DFT results

Si: silicon with 1 B, 1 P and 1 H added, and 1 Si removed, in charge state +1, structure 6d7da7
functional: PBEsol
energy from the start: -1.07 eV

defective HfO2 (monoclinic, atoms added: 1 O + 4 H, charge state: +2, structure ID 553718)
functional: PBEsol
energy from the start: -0.28 eV

GaN: GaN with 1 C added and 2 N removed, in charge state −1, structure b8856f
functional: r²SCAN
energy from the start: 0.07 eV

Ru: the Ru(0001) surface with 1 C, 2 N and 2 H added, structure c755e9
functional: r²SCAN
energy from the start: -4.11 eV

Ge: germanium with 2 C and 1 P added, and 4 Ge removed, in charge state +1, structure 8beb83
functional: r²SCAN
energy from the start: -0.35 eV

SiO2: α-quartz with 2 C, 1 N and 1 H added, and 2 Si removed, structure 2ba3c6
functional: PBEsol
energy from the start: -0.14 eV